Computed values

[r2SCAN] a-InGaZnO₄ at a low density of 5.53 g/cm³, In atom (bonded to 4 O; 2.90 Å from the defect) at an O vacancy holding one H (charge +1; as H on metal; the missing O was bonded to 3 In and 1 Zn; nearest metals In at 1.8 Å, In at 2.5 Å, In at 2.8 Å, In at 2.9 Å and Zn at 3.0 Å) (remark: not checked against measurements; a learned potential made the glass; without the cell's charged background, about 0.2 eV higher per unit of positive charge; with the core hole its sign may differ): ΔEB(In 1s, initial state) with respect to the pristine-film In average = 0.34 eV, In 1s binding energy shift in the initial-state approximation, relative to the same atom without the defect = 0.37 eV
[optB88-vdW//rev-vdW-DF2] the reaction HCOOH* → COOH* + H* on Ru(0001) precovered with 9.8 CO per nm², 1.02 nm² cell (remark: not checked against measurements): reaction energy E_rxn, non-interacting separate adsorbates = 0.09 eV
[rev-vdW-DF2] H/Si(100)-(2×1) at 1 ML coverage (one H on each dimerized Si), band of the Si-H stretch of SiH bonded to three Si (8 modes per cell), supercell cross-section 1.2 nm²: intensity-weighted mean harmonic frequency = 2084 cm^-1
[HSE06-D3//r2SCAN+rVV10] adsorbed BH₃ on TMS-capped α-cristobalite SiO₂(101), 2.4 O-TMS/nm² and 2.4 OH/nm², molecular adsorption, coverage 0.61 nm⁻² (remark: not checked against measurements; distant slab atoms move, so it may depend on the cell's size; one of several forms of this termination; at best metastable, as a reacted form is lower in r2SCAN+rVV10): adsorption energy referenced to half a gas-phase B₂H₆ molecule = 0.25 eV